When O substituting for N complexed with C substituting for N in w-AlN (charge +1, spin 1/2, about C1 symmetry, nucleus: Al with 3 N at 1.87 to 1.91 Å and 1 C at 1.95 Å, 1.95 Å from the atom with the most spin) is calculated with r²SCAN on HSE06 geometries, the quadrupole coupling eQVzz/h of ²⁷Al is 3.72 MHz and the net spin on the atom (in its Voronoi cell) is 0.025 electrons. When N substituting for O complexed with Mg substituting for Al in α-Al2O3 (charge +3, spin 1/2, about C1 symmetry, nucleus: Al with 6 O at 1.84 to 1.97 Å, 2.73 Å from the atom with the most spin) is calculated with DD-PBE0 on HSE06 geometries, the quadrupole coupling eQVzz/h of ²⁷Al is 3.31 MHz and the net spin on the atom (in its Voronoi cell) is 0.007 electrons.